According to MACE-MPA-0 (machine-learned potential), tetragonal YPt2Cu2 (I4/mmm) has an average volume per atom of 17.6 Å3/atom. According to N12, an orthorhombic InGaNAs(110) slab (Pmc2_1) (slab thickness = 16.4 Å) has an ionization potential (IP) of 4.76 eV. According to hybrid DFT (HSE06), a neutral nitrogen vacancy defect (site 1 of 8) in monoclinic Y3Sc5N8 (Pm) (32-atom supercell, referenced to the pure elements) (remark: doubtful: it includes the strain energy of another functional's geometry) has a formation enthalpy of 3.61 eV. At the vdW-DF3-opt2 level, ZrTa2AlC2 (P63/mmc) (remark: doubtful: the average over energy may be far from the value at the Fermi level itself, and can even change the other way) shows a D(E) averaged from about 0.4 eV below to about 0.4 eV above EF of 0.287 states/eV per atom. According to DFT (r2SCAN), a rhombohedral ordered InP0.25As0.75(10-10) slab (R-3m) (slab thickness = 5.7 Å) has a calculated band gap Eg of 0.00 eV. According to MVS, tetragonal FeBi2O6 (P4_2/mnm) has a D(E) averaged from about 0.4 eV below to about 0.4 eV above EF of 0.317 states/eV per atom, a spin polarisation near the Fermi level of 5.45 % and a maximum local spin moment of 3.472 μ_B. At the DFT (PBEsol) level, a tetragonal La2Pt2Au(101) slab (P4/mbm) (slab thickness = 12.1 Å) shows a surface energy γ of 1.16 J/m^2. According to hybrid DFT (HSE06), Nb substituting for V (site 1 of 4) in V2O3F3 (P1) (1 in 12) has a calculated energy gap between occupied and unoccupied states of 3.065 eV, a cell spin magnetic moment of 6 μ_B and a maximum local spin moment of 0.794 μ_B. According to DFT (PBEsol), monoclinic ordered Mg0.5Zn0.5InAsSe (Pm) has a calculated band gap Eg of 0.29 eV. At the DFT (r2SCAN) level, a neutral zirconium vacancy defect in monoclinic ZrTaC2 (C2/m) (32-atom supercell, referenced to the pure elements) (remark: doubtful: it includes the strain energy of another functional's geometry) shows a formation enthalpy of 6.05 eV. At the DFT (r2SCAN) level, cubic plutonium phosphide (Fm-3m) shows a D(E) averaged from about 0.4 eV below to about 0.4 eV above EF of 1.576 states/eV per atom, a spin polarisation near the Fermi level of 96.06 % and a maximum local spin moment of 4.960 μ_B. Experiment gives it an ordered moment of 0.71 μB (for Pu). According to DFT (PBEsol), monoclinic ordered Ta1.25Nb0.75C (Cm) has a D(E) averaged from about 0.4 eV below to about 0.4 eV above EF of 0.356 states/eV per atom. At the BEEF-vdW level, the (10-10) surface of Mg3PtGa3Ge2 (P-62m) (17.5 Å film) (remark: doubtful: it includes the strain energy of another functional's geometry) shows a surface energy γ of 0.70 J/m^2. According to DFT (r2SCAN), an isolated sheet of rhombohedral Cu2MoCl6 (R3) (2 layers thick) has a WF of 6.02 eV. According to r²SCAN+D3(BJ), a neutral cadmium interstitial in tetragonal Cd4OF6 (P4_2/nmc) (simulation box of 44 atoms) has a calculated maximum bandgap in the neighbourhood of the Fermi energy of 1.962 eV and a calculated energy gap between occupied and unoccupied states of 0.335 eV. According to MS1, a neutral Li interstitial in In8P5Sb3 (Cm) (32-atom cell, from the pure elements) (remark: doubtful: it includes the strain energy of another functional's geometry) has a formation enthalpy of -0.14 eV.